Simulation summary

## AuYSrSe2S in Cmcm, No. 63
DFT (r2SCAN) results
average volume of strontium atoms by Bader partitioning: 19.2 Å³
average volume of yttrium atoms by Bader partitioning: 14.8 Å³
average volume of gold atoms by Bader partitioning: 23.1 Å³
average volume of selenium atoms by Bader partitioning: 31.9 Å³
average volume of sulfur atoms by Bader partitioning: 25.4 Å³

## Zn2PdMg4 in R-3m, No. 166
DFT (r2SCAN) results
plasma frequency: 5.96 eV
root-mean-square Fermi velocity: 8.94 ×10⁵ m/s
product of resistivity and mean free path: 13.3 ×10⁻¹⁶ Ω m²
min. plasma freq.: 5.29 eV
ħω_p (max): 6.26 eV
resistivity × MFP along the best axis: 12.3 ×10⁻¹⁶ Ω m²